With DFT (LDA), we obtain for La2Ni4GeSb3 (P-4m2) (remark: doubtful) a density of states within about 0.2 eV of the Fermi energy of 0.487 states/eV per atom. With SCAN, we obtain for MnPt7Si2 (I4/mmm) a density of states within about 0.2 eV of the Fermi energy of 0.418 states/eV per atom, a DOS spin polarization near E_F of 0.26 % and a largest atomic spin magnetic moment of 4.088 μB. Calculations on WTiS2Se2 (P-6m2) ((0001) plane strained biaxially by -1.2%) with rev-vdW-DF2 (remark: doubtful: the average over energy may be far from the value at the Fermi level itself, and can even change the other way) yield a density of states within about 0.2 eV of the Fermi energy of 0.403 states/eV per atom. With hybrid DFT (HSE06), we obtain for Nb5Se4 (I4/m) a density of states within about 0.2 eV of the Fermi energy of 0.382 states/eV per atom. With MS-PBEl, we obtain for CdYCu4 (F-43m) a density of states within about 0.2 eV of the Fermi energy of 0.438 states/eV per atom. Calculations on Pd3SeS5 (R3) ((0001) plane strained biaxially by -2%) with HSE06+D3(BJ) yield a density of states within about 0.2 eV of the Fermi energy of 0.116 states/eV per atom. Calculations on LaPdCuCd (R3m) with LDA+SOC yield a density of states within about 0.2 eV of the Fermi energy of 0.576 states/eV per atom and a mean carrier speed at the Fermi energy of 4.934 10⁵ m/s. With DFT (r2SCAN), we obtain for AuCuIn2Bi4 (P3m1) ((0001) in-plane biaxial strain of +1%, no out-of-plane cell relaxation) a density of states within about 0.2 eV of the Fermi energy of 0.481 states/eV per atom, an energy difference ΔE with respect to the unstrained lattice of 1.807 meV atom⁻¹ and an avg. in-plane stress (+ = tension) of 1.173 GPa. Calculations on Al2Cu (I41/amd) with r²SCAN-L yield a density of states within about 0.2 eV of the Fermi energy of 0.333 states/eV per atom and a ΔE relative to I4/mcm of 35.98 meV atom⁻¹. With DFT (LDA), we obtain for ScZr2Au3Al3 (Amm2) a density of states within about 0.2 eV of the Fermi energy of 0.409 states/eV per atom. Calculations on ZnRhTe (F-43m) ((110) plane strained biaxially by +2.4%) with LAK (remark: doubtful: the differences between the cells may be largely numerical noise or rounding) yield a density of states within about 0.2 eV of the Fermi energy of 0.428 states/eV per atom. Calculations on Hf3S5Te (P3m1) (+2.4% biaxial strain in the (0001) plane) with vdW-DF-cx yield a density of states within about 0.2 eV of the Fermi energy of 0.221 states/eV per atom.